{"formula": "La-Pd-Cu compound La5PdCu2", "sg": "Fmmm, no. 69", "case": "gold at the palladium position, 1 in 4", "xc": "OFR2", "remark": "doubtful: it includes the strain energy of another functional's geometry", "ΔE_sub [eV]": -0.16}